Relaxed structures from a DFT study of these cases:
- (1-ethyl-1,4-cyclohexadiene)(ethylbenzene)ruthenium adsorbed on 4H-SiC(0001), with one OH on each top Si atom
- the reaction O-H* + Ru(PhEt)(Et-chd) → O-Ru(PhEt)(Et-chd·H)* (Ru(PhEt)(Et-chd) = (1-ethyl-1,4-cyclohexadiene)(ethylbenzene)ruthenium) on 4H-SiC(0001), with one OH on each top Si atom
- the reaction O-H* + Ru(PhEt)(Et-chd) → O-Ru(Et-chd)(PhEt·H)* (Ru(PhEt)(Et-chd) = (1-ethyl-1,4-cyclohexadiene)(ethylbenzene)ruthenium) on 4H-SiC(0001), with one OH on each top Si atom
- the reaction Ru(PhEt)(Et-chd) → Ru(PhEt)* + Et-chd (with further changes of bonds; Ru(PhEt)(Et-chd) = (1-ethyl-1,4-cyclohexadiene)(ethylbenzene)ruthenium) on 4H-SiC(0001), with one OH on each top Si atom

They can include metastable forms and reference structures, such as a clean host or a free molecule. Learned potentials proposed many of the starting structures, and made any amorphous part.

A slab (C64H46O12RuSi48), relaxed in r2SCAN+rVV10 with the first 36 atoms held:
171
Lattice="10.6518 0 0 -5.3259 9.2248 0 0 0 35" pbc="T T F"
H 0 0 6
H 5.326 0 6
H 2.663 1.538 6
H 7.989 1.538 6
H 0 3.075 6
H 5.326 3.075 6
H -2.663 4.613 6
H 2.663 4.613 6
H 0 6.15 6
H 5.326 6.15 6
H -2.663 7.688 6
H 2.663 7.688 6
C 0 0 7.098
C 5.326 0 7.098
C 2.663 1.537 7.098
C 7.989 1.537 7.098
C 0 3.075 7.098
C 5.326 3.075 7.098
C -2.663 4.612 7.098
C 2.663 4.612 7.098
C 0 6.15 7.098
C 5.326 6.15 7.098
C -2.663 7.687 7.098
C 2.663 7.687 7.098
Si 3.551 0 7.729
Si 8.876 0 7.729
Si 0.888 1.537 7.729
Si 6.214 1.537 7.729
Si -1.775 3.075 7.729
Si 3.551 3.075 7.729
Si 0.888 4.612 7.729
Si 6.214 4.612 7.729
Si -1.775 6.15 7.729
Si 3.551 6.15 7.729
Si -4.438 7.687 7.729
Si 0.888 7.687 7.729
C 3.551 0.002 9.617
C 8.877 0 9.617
C 0.888 1.536 9.617
C 6.214 1.536 9.616
C -1.775 3.076 9.617
C 3.551 3.076 9.617
C 0.888 4.611 9.617
C 6.214 4.611 9.616
C -1.775 6.151 9.617
C 3.551 6.151 9.617
C -4.438 7.686 9.616
C 0.888 7.686 9.617
Si 2.663 1.539 10.247
Si 7.989 1.538 10.246
Si 0.001 3.073 10.247
Si 5.327 3.072 10.245
Si -2.662 4.614 10.245
Si 2.663 4.614 10.247
Si 0.001 6.148 10.247
Si 5.327 6.148 10.245
Si -2.663 7.689 10.246
Si 2.663 7.688 10.247
Si -5.325 9.223 10.246
Si 0 9.223 10.246
C 2.663 1.543 12.132
C 7.989 1.541 12.129
C 0.001 3.07 12.131
C 5.327 3.069 12.127
C -2.662 4.616 12.128
C 2.664 4.617 12.13
C 0.001 6.145 12.131
C 5.328 6.146 12.127
C -2.662 7.693 12.128
C 2.663 7.691 12.131
C 0.001 9.221 12.13
C 5.327 9.219 12.129
Si 1.776 0.007 12.765
Si 7.101 0.005 12.765
Si 4.439 1.531 12.767
Si 9.764 1.529 12.762
Si 1.777 3.082 12.768
Si 7.102 3.081 12.762
Si -0.888 4.605 12.764
Si 4.442 4.606 12.76
Si -3.549 6.157 12.762
Si 1.776 6.155 12.768
Si -0.888 7.682 12.763
Si 4.439 7.68 12.764
C 4.45 4.595 14.645
C 1.781 0.018 14.658
C 7.106 0.015 14.658
C 4.444 1.52 14.66
C 9.769 1.517 14.653
C 1.782 3.095 14.663
C 7.107 3.091 14.653
C -0.883 4.593 14.656
C -3.543 6.167 14.652
C 1.78 6.166 14.663
C -0.883 7.672 14.652
C 4.445 7.668 14.656
Si 2.675 1.557 15.271
Si 8 1.556 15.26
Si 0.01 3.051 15.261
Si 5.339 3.057 15.264
Si -2.652 4.631 15.262
Si 2.685 4.635 15.266
Si 0.007 6.131 15.264
Si 5.341 6.128 15.262
Si -2.65 7.707 15.264
Si 2.677 7.706 15.268
Si 0.012 9.203 15.269
Si 5.338 9.202 15.265
O 2.775 1.627 16.92
O 8.096 1.638 16.91
O 0.093 2.948 16.91
O 5.457 2.983 16.913
O -2.568 4.715 16.915
O 2.883 4.701 16.899
O 5.449 6.049 16.911
O 0.076 6.068 16.908
O -2.553 7.782 16.915
O 2.792 7.785 16.916
O -5.216 9.124 16.916
O 0.115 9.12 16.918
H 1.977 1.991 17.335
H 7.297 2.017 17.313
H -0.689 2.524 17.301
H 4.647 2.661 17.339
H 7.272 5.086 17.3
H -0.729 5.705 17.309
H 4.653 5.661 17.312
H 1.99 8.132 17.337
H -3.351 8.16 17.317
H -0.681 8.745 17.327
H 4.651 8.717 17.318
H 2.149 5.009 17.454
H 0.799 4.224 18.674
H -1.951 3.448 19.087
H 9.056 1.025 19.241
H 1.143 6.679 19.189
H 3.517 3.686 19.545
C 1.47 4.538 19.465
H -1.912 5.676 19.793
C 1.654 5.917 19.768
H -0.162 1.836 19.894
H 2.197 2.542 19.851
C 2.513 3.58 19.997
C 9.423 1.658 20.05
C 8.66 2.977 20.074
H 3.836 6.132 20.104
H 7.595 2.783 20.266
C 2.862 6.266 20.611
C -1.56 5.374 20.774
H 2.807 7.303 20.945
H 9.309 1.1 20.981
C -1.507 3.981 21.086
Ru 0.524 4.971 21.322
H 4.329 1.933 21.462
C 2.433 3.944 21.469
H -1.306 7.42 21.471
C -1.208 6.372 21.727
C 2.613 5.319 21.768
H 1.968 2.04 22.318
C -0.972 3.609 22.334
C 4.099 2.348 22.447
C 2.66 2.871 22.495
H -0.866 2.563 22.592
H 4.811 3.154 22.64
H 2.858 5.621 22.783
C -0.679 5.985 22.966
H 4.263 1.562 23.187
C -0.5 4.601 23.24
H 2.44 3.262 23.493
H -0.36 6.728 23.686
H -0.04 4.294 24.17

A slab (C64H46O12RuSi48), relaxed in r2SCAN+rVV10 with the first 36 atoms held:
171
Lattice="10.6518 0 0 -5.3259 9.2248 0 0 0 35" pbc="T T F"
H 0 0 6
H 5.326 0 6
H 2.663 1.538 6
H 7.989 1.538 6
H 0 3.075 6
H 5.326 3.075 6
H -2.663 4.613 6
H 2.663 4.613 6
H 0 6.15 6
H 5.326 6.15 6
H -2.663 7.688 6
H 2.663 7.688 6
C 0 0 7.098
C 5.326 0 7.098
C 2.663 1.537 7.098
C 7.989 1.537 7.098
C 0 3.075 7.098
C 5.326 3.075 7.098
C -2.663 4.612 7.098
C 2.663 4.612 7.098
C 0 6.15 7.098
C 5.326 6.15 7.098
C -2.663 7.687 7.098
C 2.663 7.687 7.098
Si 3.551 0 7.729
Si 8.876 0 7.729
Si 0.888 1.537 7.729
Si 6.214 1.537 7.729
Si -1.775 3.075 7.729
Si 3.551 3.075 7.729
Si 0.888 4.612 7.729
Si 6.214 4.612 7.729
Si -1.775 6.15 7.729
Si 3.551 6.15 7.729
Si -4.438 7.687 7.729
Si 0.888 7.687 7.729
C 3.551 0.001 9.617
C 8.877 0.001 9.617
C 0.888 1.536 9.617
C 6.214 1.536 9.617
C -1.775 3.076 9.617
C 3.551 3.076 9.617
C 0.888 4.611 9.617
C 6.214 4.611 9.617
C -1.775 6.151 9.617
C 3.551 6.151 9.617
C -4.438 7.686 9.617
C 0.888 7.686 9.617
Si 2.663 1.539 10.247
Si 7.989 1.539 10.246
Si 0 3.073 10.246
Si 5.326 3.073 10.246
Si -2.663 4.614 10.246
Si 2.663 4.614 10.246
Si 0 6.148 10.246
Si 5.326 6.149 10.246
Si -2.663 7.689 10.246
Si 2.663 7.689 10.246
Si -5.326 9.223 10.246
Si 0 9.224 10.247
C 2.663 1.542 12.13
C 7.989 1.542 12.129
C 0 3.07 12.129
C 5.326 3.071 12.129
C -2.663 4.618 12.129
C 2.663 4.617 12.129
C 0.001 6.145 12.129
C 5.326 6.146 12.129
C -2.663 7.692 12.129
C 2.663 7.692 12.129
C 0 9.221 12.13
C 5.326 9.221 12.13
Si 1.775 0.007 12.765
Si 7.101 0.007 12.764
Si 4.438 1.532 12.765
Si 9.764 1.531 12.765
Si 1.775 3.082 12.764
Si 7.102 3.082 12.763
Si -0.888 4.606 12.764
Si 4.439 4.607 12.763
Si -3.55 6.156 12.765
Si 1.776 6.156 12.763
Si -0.888 7.68 12.763
Si 4.439 7.682 12.765
C 1.78 0.018 14.658
C 7.106 0.017 14.656
C 4.443 1.523 14.659
C 9.769 1.52 14.657
C 1.78 3.093 14.656
C 7.108 3.093 14.653
C -0.882 4.595 14.655
C 4.445 4.598 14.654
C -3.545 6.167 14.657
C 1.782 6.167 14.654
C -0.883 7.668 14.652
C 4.444 7.672 14.657
Si 2.674 1.559 15.268
Si 7.999 1.558 15.265
Si 0.012 3.055 15.265
Si 5.341 3.06 15.261
Si -2.65 4.633 15.267
Si 2.677 4.633 15.263
Si 0.013 6.128 15.262
Si 5.338 6.132 15.267
Si -2.651 7.707 15.265
Si 2.675 7.707 15.263
Si -5.314 9.206 15.268
Si 0.009 9.203 15.259
O 2.764 1.637 16.917
O 8.092 1.644 16.916
O 0.121 2.977 16.914
O 5.471 3.003 16.908
O -2.539 4.703 16.915
O 2.8 4.7 16.91
O 0.129 6.045 16.907
O 5.443 6.066 16.915
O -2.54 7.781 16.912
O 2.779 7.786 16.913
O -5.215 9.135 16.918
O 0.107 9.116 16.905
H 1.956 1.998 17.318
H 7.318 2.077 17.311
H -0.671 2.606 17.333
H 7.323 5.069 17.342
H -0.661 5.68 17.336
H 4.645 5.709 17.333
H -3.333 8.138 17.34
H 1.963 8.115 17.322
H -0.689 8.764 17.335
H 4.641 8.761 17.329
H 4.662 2.716 17.356
H 2 5.026 17.351
H 6.42 0.609 18.822
H -0.939 7.199 18.935
H 4.102 1.529 19.02
H 1.521 6.842 19.247
H 0.66 4.487 19.262
H 8.846 2.065 19.525
H 2.402 4.489 19.593
C 6.04 0.885 19.797
C 4.718 1.411 19.904
H 3.054 8.845 19.919
C 1.427 4.805 19.974
C -1.049 7.12 20.011
H -3.17 7.496 19.988
H -0.414 1.246 20.248
C 1.372 6.321 20.2
C 9.204 1.553 20.421
C -2.429 7.001 20.621
C 8.318 0.343 20.738
H -2.775 5.965 20.791
C 0.064 6.736 20.809
C 6.887 0.75 20.929
H 1.247 4.27 20.91
H 2.197 6.615 20.859
C 4.219 1.747 21.173
H 9.194 2.273 21.241
Ru -0.422 8.809 21.193
H 3.209 2.124 21.283
H 3.355 9.063 21.638
C -2.189 7.802 21.883
C 6.343 1.003 22.202
H -0.791 5.266 22.239
C -0.271 6.241 22.205
C 5 1.474 22.323
H -2.976 8.429 22.291
C -1.089 7.416 22.689
H 0.646 6.145 22.793
H 6.948 0.858 23.09
H 4.582 1.647 23.306
H -1.024 7.736 23.724

A slab (C64H46O12RuSi48), relaxed in r2SCAN+rVV10 with the first 36 atoms held:
171
Lattice="10.6518 0 0 -5.3259 9.2248 0 0 0 35" pbc="T T F"
H 0 0 6
H 5.326 0 6
H 2.663 1.538 6
H 7.989 1.538 6
H 0 3.075 6
H 5.326 3.075 6
H -2.663 4.613 6
H 2.663 4.613 6
H 0 6.15 6
H 5.326 6.15 6
H -2.663 7.688 6
H 2.663 7.688 6
C 0 0 7.098
C 5.326 0 7.098
C 2.663 1.537 7.098
C 7.989 1.537 7.098
C 0 3.075 7.098
C 5.326 3.075 7.098
C -2.663 4.612 7.098
C 2.663 4.612 7.098
C 0 6.15 7.098
C 5.326 6.15 7.098
C -2.663 7.687 7.098
C 2.663 7.687 7.098
Si 3.551 0 7.729
Si 8.876 0 7.729
Si 0.888 1.537 7.729
Si 6.214 1.537 7.729
Si -1.775 3.075 7.729
Si 3.551 3.075 7.729
Si 0.888 4.612 7.729
Si 6.214 4.612 7.729
Si -1.775 6.15 7.729
Si 3.551 6.15 7.729
Si -4.438 7.687 7.729
Si 0.888 7.687 7.729
C 3.551 0.001 9.617
C 8.876 0.001 9.617
C 0.888 1.536 9.616
C 6.214 1.536 9.617
C -1.775 3.076 9.617
C 3.551 3.076 9.617
C 0.888 4.611 9.617
C 6.214 4.611 9.617
C -1.775 6.151 9.617
C 3.551 6.151 9.617
C -4.438 7.686 9.617
C 0.888 7.686 9.616
Si 2.663 1.539 10.246
Si 7.989 1.539 10.247
Si 0 3.073 10.246
Si 5.326 3.072 10.246
Si -2.663 4.614 10.247
Si 2.663 4.614 10.246
Si 0 6.148 10.246
Si 5.326 6.148 10.246
Si -2.663 7.688 10.247
Si 2.663 7.689 10.245
Si -5.326 9.223 10.245
Si 0 9.222 10.247
C 2.663 1.542 12.129
C 7.989 1.542 12.131
C 0 3.07 12.13
C 5.327 3.069 12.13
C -2.662 4.616 12.131
C 2.663 4.616 12.128
C 0 6.145 12.129
C 5.326 6.145 12.13
C -2.663 7.691 12.131
C 2.663 7.692 12.128
C 0 9.219 12.13
C 5.326 9.221 12.128
Si 1.775 0.007 12.763
Si 7.101 0.006 12.765
Si 4.438 1.53 12.764
Si 9.764 1.531 12.765
Si 1.776 3.081 12.764
Si 7.102 3.081 12.766
Si -0.887 4.606 12.766
Si 4.438 4.605 12.763
Si -3.55 6.154 12.766
Si 1.776 6.156 12.763
Si -0.887 7.679 12.765
Si 4.438 7.682 12.761
C 1.78 0.017 14.655
C 7.106 0.016 14.658
C 4.443 1.519 14.655
C 9.769 1.52 14.656
C 1.782 3.092 14.657
C 7.107 3.092 14.66
C -0.881 4.595 14.657
C 4.444 4.593 14.654
C -3.546 6.165 14.66
C 1.783 6.167 14.653
C -0.883 7.668 14.658
C 4.443 7.673 14.65
Si 2.675 1.557 15.265
Si 8.001 1.556 15.268
Si 0.013 3.055 15.265
Si 5.337 3.054 15.264
Si -2.65 4.632 15.271
Si 2.675 4.632 15.266
Si 0.016 6.128 15.267
Si 5.334 6.132 15.258
Si -2.652 7.708 15.262
Si 2.676 7.706 15.263
Si -5.314 9.204 15.263
Si 0.012 9.204 15.265
O 2.781 1.631 16.915
O 8.111 1.627 16.917
O 0.122 2.972 16.913
O 5.43 2.964 16.914
O -2.512 4.692 16.914
O 2.784 4.709 16.914
O 0.149 6.055 16.912
O 5.407 6.067 16.906
O -2.56 7.794 16.91
O 2.789 7.779 16.912
O -5.215 9.125 16.914
O 0.112 9.126 16.914
H 1.988 2.008 17.329
H 7.315 1.99 17.336
H -0.676 2.605 17.326
H 4.632 2.579 17.312
H 1.987 5.072 17.332
H 4.582 5.733 17.296
H 1.984 8.118 17.334
H -3.357 8.174 17.314
H -0.687 8.76 17.324
H 4.628 8.77 17.316
H 7.384 5.055 17.399
H -0.622 5.676 17.361
H 5.688 4.424 18.758
H -1.967 6.483 18.792
H -0.885 4.256 19.157
H 5.438 6.862 19.337
H -0.526 9.108 19.528
C 5.693 4.749 19.79
C -1.671 6.161 19.786
H -2.971 8.506 19.792
C -0.759 4.966 19.977
H 0.317 5.21 20.045
C 5.53 6.126 20.126
H 3.869 1.225 20.211
C 4.215 0.204 20.393
H 6.028 2.764 20.572
C -2.283 8.478 20.645
C 5.866 3.809 20.817
C -1.817 7.065 20.87
Ru 7.408 5.456 21.086
C -1.367 4.415 21.249
H 4.89 0.225 21.253
H -1.41 3.344 21.413
C 5.445 6.526 21.484
H -2.848 8.826 21.517
H 5.287 7.569 21.73
H 0.075 6.843 22.011
C -1.019 6.734 22.118
C 5.933 4.22 22.176
C -1.5 5.316 22.336
C 5.664 5.586 22.503
H 4.333 2.086 22.906
H 6.83 2.427 22.892
H -1.335 7.377 22.944
C 6.158 3.207 23.262
H -1.649 4.942 23.343
H 5.654 5.892 23.543
C 4.845 2.579 23.734
H 4.172 3.341 24.131
H 6.665 3.686 24.104
H 5.021 1.838 24.516

A slab (C64H46O12RuSi48), relaxed in r2SCAN+rVV10 with the first 36 atoms held:
171
Lattice="10.6518 0 0 -5.3259 9.2248 0 0 0 35" pbc="T T F"
H 0 0 6
H 5.326 0 6
H 2.663 1.538 6
H 7.989 1.538 6
H 0 3.075 6
H 5.326 3.075 6
H -2.663 4.613 6
H 2.663 4.613 6
H 0 6.15 6
H 5.326 6.15 6
H -2.663 7.688 6
H 2.663 7.688 6
C 0 0 7.098
C 5.326 0 7.098
C 2.663 1.537 7.098
C 7.989 1.537 7.098
C 0 3.075 7.098
C 5.326 3.075 7.098
C -2.663 4.612 7.098
C 2.663 4.612 7.098
C 0 6.15 7.098
C 5.326 6.15 7.098
C -2.663 7.687 7.098
C 2.663 7.687 7.098
Si 3.551 0 7.729
Si 8.876 0 7.729
Si 0.888 1.537 7.729
Si 6.214 1.537 7.729
Si -1.775 3.075 7.729
Si 3.551 3.075 7.729
Si 0.888 4.612 7.729
Si 6.214 4.612 7.729
Si -1.775 6.15 7.729
Si 3.551 6.15 7.729
Si -4.438 7.687 7.729
Si 0.888 7.687 7.729
C 3.551 0.001 9.617
C 8.877 0.001 9.617
C 0.888 1.536 9.617
C 6.214 1.536 9.617
C -1.775 3.076 9.617
C 3.551 3.076 9.617
C 0.888 4.611 9.617
C 6.214 4.611 9.617
C -1.775 6.151 9.617
C 3.551 6.151 9.617
C -4.438 7.686 9.617
C 0.888 7.686 9.617
Si 2.663 1.539 10.247
Si 7.989 1.539 10.246
Si 0 3.073 10.246
Si 5.326 3.073 10.246
Si -2.663 4.614 10.246
Si 2.664 4.614 10.246
Si 0.001 6.148 10.245
Si 5.326 6.148 10.246
Si -2.663 7.689 10.247
Si 2.663 7.689 10.246
Si -5.325 9.223 10.247
Si 0.001 9.223 10.246
C 2.664 1.541 12.131
C 7.989 1.542 12.129
C 0 3.07 12.129
C 5.326 3.07 12.129
C -2.663 4.617 12.129
C 2.664 4.617 12.128
C 0.001 6.145 12.128
C 5.326 6.145 12.13
C -2.663 7.692 12.13
C 2.664 7.692 12.129
C 0.001 9.22 12.129
C 5.327 9.22 12.131
Si 1.776 0.006 12.768
Si 7.102 0.007 12.764
Si 4.44 1.53 12.765
Si 9.764 1.531 12.764
Si 1.776 3.082 12.762
Si 7.101 3.081 12.764
Si -0.888 4.607 12.763
Si 4.439 4.605 12.764
Si -3.55 6.156 12.764
Si 1.776 6.156 12.763
Si -0.887 7.681 12.763
Si 4.439 7.681 12.765
C 1.782 0.017 14.664
C 7.108 0.018 14.657
C 4.445 1.519 14.657
C 9.77 1.521 14.655
C 1.781 3.093 14.652
C 7.107 3.091 14.655
C -0.883 4.596 14.654
C 4.443 4.594 14.656
C -3.545 6.167 14.655
C 1.781 6.167 14.654
C -0.881 7.67 14.652
C 4.444 7.67 14.656
Si 2.676 1.561 15.266
Si 8.002 1.558 15.267
Si 0.012 3.057 15.258
Si 5.339 3.054 15.267
Si -2.652 4.631 15.264
Si 2.674 4.633 15.264
Si 0.012 6.13 15.263
Si 5.338 6.128 15.263
Si -2.648 7.704 15.265
Si 2.675 7.707 15.264
Si -5.315 9.205 15.269
Si 0.013 9.203 15.265
O 8.104 1.634 16.916
O 2.781 1.663 16.913
O 0.122 2.99 16.905
O 5.447 2.977 16.916
O -2.552 4.697 16.912
O 2.777 4.707 16.914
O 5.449 6.047 16.91
O 0.127 6.064 16.91
O -2.513 7.763 16.912
O 2.779 7.782 16.913
O -5.23 9.129 16.917
O 0.104 9.11 16.915
H 7.312 2.013 17.327
H 2.015 2.105 17.314
H -0.681 2.646 17.329
H 4.645 2.626 17.335
H 1.985 5.083 17.33
H 7.301 5.058 17.327
H -0.658 5.7 17.349
H 4.652 5.691 17.333
H 1.979 8.145 17.325
H -0.667 8.661 17.299
H 4.619 8.759 17.32
H -3.304 8.08 17.374
H 1.645 0.494 18.809
H 5.314 7.292 19.096
H 4.126 0.493 19.157
H 0.202 2.764 19.362
H 2.582 3.582 19.421
H -1.499 4.593 19.394
H 0.132 5.282 19.501
H 3.668 7.385 19.737
C 2.053 0.231 19.778
H 10.05 0.43 19.763
C 3.467 0.231 19.975
C -0.603 4.659 20.017
C 4.724 7.504 19.991
C -0.02 3.273 20.304
C 2.504 3.551 20.506
C 5.02 8.913 20.511
H 4.98 6.755 20.741
H -0.765 2.665 20.829
H 4.574 4.056 20.841
C -4.172 9.068 20.811
H -0.876 5.172 20.942
C 1.236 3.356 21.121
C -1.346 9.154 21.245
Ru 2.472 1.616 21.436
C 3.616 4.122 21.362
H 4.434 9.112 21.412
H -0.279 9.184 21.427
H 3.472 5.176 21.663
C -3.647 8.828 22.093
C -2.242 8.917 22.32
C 3.559 3.13 22.504
C 1.145 3.755 22.582
H 1.211 4.843 22.771
H -4.313 8.582 22.912
H 4.471 2.817 23.002
H 0.198 3.407 23.003
C 2.301 2.945 23.126
H -1.851 8.765 23.318
H 2.232 2.487 24.107

A slab (C64H46O12RuSi48), relaxed in r2SCAN+rVV10 with the first 36 atoms held:
171
Lattice="10.6518 0 0 -5.3259 9.2248 0 0 0 35" pbc="T T F"
H 0 0 6
H 5.326 0 6
H 2.663 1.538 6
H 7.989 1.538 6
H 0 3.075 6
H 5.326 3.075 6
H -2.663 4.613 6
H 2.663 4.613 6
H 0 6.15 6
H 5.326 6.15 6
H -2.663 7.688 6
H 2.663 7.688 6
C 0 0 7.098
C 5.326 0 7.098
C 2.663 1.537 7.098
C 7.989 1.537 7.098
C 0 3.075 7.098
C 5.326 3.075 7.098
C -2.663 4.612 7.098
C 2.663 4.612 7.098
C 0 6.15 7.098
C 5.326 6.15 7.098
C -2.663 7.687 7.098
C 2.663 7.687 7.098
Si 3.551 0 7.729
Si 8.876 0 7.729
Si 0.888 1.537 7.729
Si 6.214 1.537 7.729
Si -1.775 3.075 7.729
Si 3.551 3.075 7.729
Si 0.888 4.612 7.729
Si 6.214 4.612 7.729
Si -1.775 6.15 7.729
Si 3.551 6.15 7.729
Si -4.438 7.687 7.729
Si 0.888 7.687 7.729
C 3.551 0.001 9.617
C 8.876 0.001 9.617
C 0.888 1.536 9.617
C 6.214 1.536 9.617
C -1.775 3.076 9.617
C 3.551 3.076 9.617
C 0.888 4.611 9.617
C 6.214 4.611 9.617
C -1.775 6.151 9.617
C 3.551 6.151 9.617
C -4.438 7.686 9.617
C 0.888 7.686 9.617
Si 2.664 1.539 10.245
Si 7.989 1.539 10.246
Si 0 3.073 10.245
Si 5.326 3.073 10.246
Si -2.663 4.614 10.246
Si 2.663 4.615 10.246
Si 0 6.149 10.247
Si 5.326 6.148 10.246
Si -2.662 7.689 10.246
Si 2.663 7.689 10.247
Si -5.326 9.223 10.245
Si 0 9.223 10.247
C 2.664 1.542 12.128
C 7.989 1.542 12.129
C 0.001 3.07 12.128
C 5.327 3.071 12.13
C -2.662 4.617 12.129
C 2.664 4.618 12.129
C 0 6.146 12.131
C 5.326 6.145 12.128
C -2.662 7.692 12.13
C 2.663 7.692 12.13
C 0.001 9.22 12.131
C 5.326 9.22 12.128
Si 1.775 0.008 12.762
Si 7.102 0.006 12.766
Si 4.439 1.531 12.764
Si 9.764 1.53 12.762
Si 1.777 3.081 12.762
Si 7.102 3.081 12.765
Si -0.887 4.605 12.763
Si 4.439 4.606 12.764
Si -3.551 6.156 12.762
Si 1.776 6.157 12.766
Si -0.887 7.681 12.768
Si 4.438 7.681 12.764
C 1.78 0.019 14.652
C 7.108 0.017 14.658
C 4.445 1.521 14.655
C 9.769 1.519 14.652
C 1.784 3.092 14.651
C 7.107 3.092 14.658
C -0.881 4.593 14.654
C 4.444 4.596 14.656
C -3.546 6.168 14.652
C 1.781 6.167 14.658
C -0.882 7.67 14.664
C 4.443 7.67 14.656
Si 2.677 1.558 15.262
Si 8.002 1.559 15.269
Si 0.015 3.051 15.258
Si 5.339 3.057 15.268
Si -2.651 4.634 15.261
Si 2.676 4.631 15.264
Si 0.012 6.126 15.267
Si 5.338 6.13 15.266
Si -2.655 7.709 15.262
Si 2.675 7.707 15.268
Si -5.315 9.206 15.261
Si 0.014 9.208 15.267
O 2.796 1.627 16.91
O 8.125 1.632 16.916
O 0.135 2.959 16.902
O 5.443 2.991 16.916
O -2.537 4.722 16.905
O 2.778 4.703 16.914
O 0.114 6.032 16.916
O 5.441 6.058 16.914
O -2.584 7.794 16.911
O 2.774 7.784 16.918
O -5.213 9.129 16.911
O 0.138 9.147 16.915
H 1.999 1.971 17.344
H -0.64 2.556 17.327
H 4.644 2.634 17.334
H 1.972 5.058 17.321
H 7.332 5.096 17.338
H -0.669 5.629 17.327
H 4.649 5.682 17.327
H -3.391 8.169 17.301
H 1.989 8.182 17.327
H 4.641 8.76 17.322
H 7.341 1.997 17.355
H -0.677 8.875 17.362
H -1.221 3.849 18.777
H -1.38 7.287 18.781
H 0.678 1.307 19.201
H 0.917 6.466 19.335
H 1.194 3.765 19.393
H 7.072 3.802 19.519
H 2.361 1.553 19.7
C -1.451 3.658 19.817
C -1.07 7.185 19.813
C 1.319 1.692 19.999
C 0.231 6.714 20.136
C 7.775 3.36 20.229
H 7.532 2.284 20.309
C 1.009 3.163 20.29
H -2.99 7.757 20.626
C -0.415 3.353 20.735
C -1.978 7.44 20.85
H 1.146 1.077 20.885
H 1.691 3.527 21.066
Ru -1.18 5.34 21.146
C 7.755 4.114 21.542
C 0.661 6.617 21.488
H 1.673 6.296 21.699
H 6.852 4.619 21.869
H 9.376 1.722 21.973
C -0.868 2.745 22.052
C -1.582 7.22 22.198
C -1.867 3.802 22.469
C -0.241 6.862 22.54
H -0.03 2.709 22.753
H -2.304 7.358 22.995
H -1.976 4.063 23.517
H 0.962 4.744 23.865
H 2.196 6.008 23.851
C 0.147 6.741 23.988
C 1.236 5.716 24.279
H 0.464 7.728 24.346
H -0.753 6.491 24.557
H 1.38 5.607 25.355
